Calculated properties

Within r2SCAN+U, triphylite (FeLiPO4) is found to have a density of 3.60 g/cm³ and an energy above competing phases of -14 meV/atom. As measured, it has a density of 3.6 g/cm³ (triphylite).

The (101) facet of Al4IrNi3La4 [Pm, no. 6] was studied in r²SCAN, where its adsorption energy of whole CH4 in r2SCAN equals -0.16 eV.

Within HSE, MnZnO2 [I4_1/amd, no. 141] is found to have an energy of formation of -1.64 eV/atom.

Nb12Al4SiC6P [P-6] was studied in r²SCAN, where its volume equals 14.3 Å³/atom.